Simulation summary

a shorted capacitor of polar (Pca21) Hf0.5Zr0.5O2 (001) between Ti-ended TiN(111) electrodes, 8 cation planes thick, ordered alloy, rock-salt TiN strained to fit the film, abrupt single-domain model, polarization counted from cubic fluorite, with 1/2 O added and 1/2 H added for each outermost cation at its top interface, at the top electrode / LDA on r2SCAN+rVV10 geometries (remark: the same calculation in r2SCAN+rVV10 missed its lab check; includes any change in the interface's bonding) / Φn(P away from electrode) − Φn(P toward electrode) -0.25 eV